First-principles data

AlAs3O9 [#9] | DFT (r2SCAN) | shear modulus 42.9 GPa | Young's modulus 104 GPa | Poisson ratio 0.22 | density 3.88 g/cm³ | hydrostatic bulk modulus 58.6 GPa | universal anisotropy index 0.47
TaCrB3 [#63] | DFT (r2SCAN) | shear modulus 228 GPa | Young's modulus 530 GPa | Poisson ratio 0.16 | density 9.78 g/cm³ | hydrostatic bulk modulus 260 GPa | universal anisotropy index 0.10